HSE06+D3(BJ) gives HfPt4Se9Te (space group P3m1) (+2.4% biaxial strain in the (0001) plane) a mean density of states in a window of roughly ±0.4 eV centred on EF of 0.170 states/eV per atom, an E(ε) − E(0) of 14.05 meV atom⁻¹ and a mean in-plane normal stress in the tension-positive convention of 4.620 GPa.
HSE06 gives rhombohedral Mo2WB6 (space group R-3m, rhombohedral) a mean atomic volume of 8.7 Å3/atom.
r²SCAN predicts that monoclinic CaLaAl2Si2 (space group C2/m, monoclinic) has a mean density of states in a window of roughly ±0.4 eV centred on EF of 0.412 states/eV per atom.
vdW-DF-C09 predicts that cubic NbIrTiAl (space group F-43m, cubic) (remark: not the ground state) has a mean density of states in a window of roughly ±0.2 eV centred on EF of 1.169 states/eV per atom, a mean carrier speed at the Fermi energy of 2.552 10⁵ m/s, a degree of spin polarisation around EF of 2.53 % and a maximum site-projected spin moment of 1.028 Bohr magnetons.
r²SCAN gives tetragonal CaPtN (space group P4/mmm, tetragonal) a formation enthalpy of -0.84 eV per atom.
LDA gives trigonal TaNb2SiC4 (space group P3m1, trigonal) (at 4.5 GPa) a theoretical bandgap of 0.00 eV.
HSE06+BSE gives trigonal PNO (space group P3_2, trigonal) a binding energy Eb of the lowest-energy direct exciton of 1.275 eV, an E_opt (first bright exciton) of 6.251 eV and a 589 nm refractive index with excitonic contributions included of 1.884.
r2SCAN+D3(BJ) gives rhombohedral LaZnAsO (space group R-3m, rhombohedral) an average electron effective mass of 0.23 m_e.